Calculated properties

When chromium incorporated on the manganese sublattice in tetragonal MnYb$_{2}$Se$_{4}$ [No. 141] (sublattice concentration 1/4) is calculated with AM05 (remark: 4f moments left out), the D(E) averaged from about 0.4 eV below to about 0.4 eV above E$_{F}$ is 0.176 states/eV per atom, the spin polarisation of the electronic states near the Fermi level is 63.75 %, the M$_{tot}$ per cell is 19.01 Bohr magnetons and the maximum local spin moment is 4.160 Bohr magnetons.
When a neutral nickel monovacancy in tetragonal Ni$_{2}$ScP$_{2}$ [No. 139] (25 atoms/cell) is calculated with HISS, the D(E) averaged from about 0.4 eV below to about 0.4 eV above E$_{F}$ is 0.210 states/eV per atom.
We ran r2SCAN on molybdenum incorporated on the hafnium sublattice (12-fold site) in tetragonal Hf$_{5}$Te$_{4}$ [No. 87] (with 20% molybdenum) and found that its D(E) averaged from about 0.4 eV below to about 0.4 eV above E$_{F}$ is 0.455 states/eV per atom.
When orthorhombic FeHfP [No. 62] is calculated with HSE06, the D(E) averaged from about 0.4 eV below to about 0.4 eV above E$_{F}$ is 0.465 states/eV per atom.
When cubic GaAlNb$_{6}$ [No. 200] is calculated with rSCAN, the D(E) averaged from about 0.4 eV below to about 0.4 eV above E$_{F}$ is 1.185 states/eV per atom and the ΔE$_{mix}$ vs. Pm$\bar{3}$n Nb$_{3}$Al and Pm$\bar{3}$n Nb$_{3}$Ga is -4.149 meV atom⁻¹.
We ran HSE06 on a neutral Ni vacancy (site 2 of 2) in FePdNi6 [P-6m2] (24-atom cell) (remark: doubtful: the cells may be in different spin or electronic states, so their differences needn't come from the stated change) and found that its D(E) averaged from about 0.4 eV below to about 0.4 eV above E$_{F}$ is 0.287 states/eV per atom, its spin polarisation of the electronic states near the Fermi level is -33.60 % and its M$_{tot}$ per cell is 25.31 Bohr magnetons.
We ran HSE06 on P substituting for C (site 1 of 6) in Hf2Mo2C3Si [P3m1] (5.56% P) and found that its D(E) averaged from about 0.4 eV below to about 0.4 eV above E$_{F}$ is 0.289 states/eV per atom.
When Pd substituting for Co in Heusler MnCo2Si [Fm-3m] (1 in 16) is calculated with PBEsol, the D(E) averaged from about 0.4 eV below to about 0.4 eV above E$_{F}$ is 0.410 states/eV per atom, the spin polarisation of the electronic states near the Fermi level is 38.11 %, the M$_{tot}$ per cell is 40.99 Bohr magnetons and the maximum local spin moment is 3.029 Bohr magnetons.
When a neutral palladium monovacancy (site 2 of 5) in tetragonal AlPd$_{12}$Mg$_{3}$ [No. 123] (32 atoms/cell) is calculated with r2SCAN-L, the D(E) averaged from about 0.4 eV below to about 0.4 eV above E$_{F}$ is 0.785 states/eV per atom.
We ran HISS on a neutral calcium monovacancy (12-fold site) in tetragonal MgCa$_{3}$Ba$_{4}$ [No. 123] (32 atoms/cell) and found that its D(E) averaged from about 0.4 eV below to about 0.4 eV above E$_{F}$ is 1.108 states/eV per atom.
We ran HSEsol on Bi substituting for Mo in γ-MoC [P-6m2] (1 in 18) and found that its D(E) averaged from about 0.4 eV below to about 0.4 eV above E$_{F}$ is 0.184 states/eV per atom.
When orthorhombic CuPdNi$_{3}$ [No. 63] is calculated with PBEsol, the D(E) averaged from about 0.4 eV below to about 0.4 eV above E$_{F}$ is 1.389 states/eV per atom, the spin polarisation of the electronic states near the Fermi level is -53.86 %, the Hill shear modulus is 82.23 GPa, the E$_{Hill}$ is 217.9 GPa, the maximum zone-centre vibrational frequency of the computational cell is 275.9 1/cm and the maximum local spin moment is 0.714 Bohr magnetons.
We ran r2SCAN+D3(BJ)-ATM on antimony incorporated on the vanadium sublattice in orthorhombic V$_{2}$WTaSe$_{8}$ [No. 44] (sublattice concentration 1/4) and found that its D(E) averaged from about 0.4 eV below to about 0.4 eV above E$_{F}$ is 0.391 states/eV per atom, its spin polarisation of the electronic states near the Fermi level is 9.84 %, its M$_{tot}$ per cell is 3.751 Bohr magnetons and its maximum local spin moment is 1.339 Bohr magnetons.
When MgRh2 [Fd-3m] is calculated with LDA, the D(E) averaged from about 0.4 eV below to about 0.4 eV above E$_{F}$ is 1.073 states/eV per atom.
When a neutral zirconium monovacancy in trigonal Zr$_{6}$NO [No. 163] (32 atoms/cell) is calculated with PBEsol, the D(E) averaged from about 0.4 eV below to about 0.4 eV above E$_{F}$ is 0.799 states/eV per atom.
When a neutral Ca vacancy (site 3 of 3) in Ca5In [P4/mmm] (24-atom cell) is calculated with HSE06, the D(E) averaged from about 0.4 eV below to about 0.4 eV above E$_{F}$ is 0.753 states/eV per atom.
We ran HSE06 on tin incorporated on the antimony sublattice (3-fold site) in monoclinic BaSb$_{3}$ [No. 12] (sublattice concentration 1/24) and found that its D(E) averaged from about 0.4 eV below to about 0.4 eV above E$_{F}$ is 0.118 states/eV per atom.
When silver incorporated on the copper sublattice in orthorhombic CuRhTi$_{6}$ [No. 69] (sublattice concentration 1/4) is calculated with r2SCAN, the D(E) averaged from about 0.4 eV below to about 0.4 eV above E$_{F}$ is 0.996 states/eV per atom.
We ran r2SCAN on PtPS [P213] and found that its D(E) averaged from about 0.4 eV below to about 0.4 eV above E$_{F}$ is 0.457 states/eV per atom.
When Zr substituting for Hf in HfTiGe [P4/nmm] (1 in 8) is calculated with TM, the D(E) averaged from about 0.4 eV below to about 0.4 eV above E$_{F}$ is 0.772 states/eV per atom.
When tetragonal trititanium aluminide [No. 139] is calculated with PBEsol, the D(E) averaged from about 0.4 eV below to about 0.4 eV above E$_{F}$ is 1.083 states/eV per atom.
We ran PBEsol on a neutral gold monovacancy in cubic AuHf$_{3}$N [No. 221] (40 atoms/cell) and found that its D(E) averaged from about 0.4 eV below to about 0.4 eV above E$_{F}$ is 0.587 states/eV per atom.
When P substituting for Te in Sc6RuTe2 [P31m] (1 in 6) is calculated with r2SCAN+SOC, the D(E) averaged from about 0.4 eV below to about 0.4 eV above E$_{F}$ is 0.840 states/eV per atom.
When rhombohedral Zr$_{3}$Hf$_{4}$C$_{7}$ [No. 166] is calculated with MS-B86bl, the D(E) averaged from about 0.4 eV below to about 0.4 eV above E$_{F}$ is 0.145 states/eV per atom.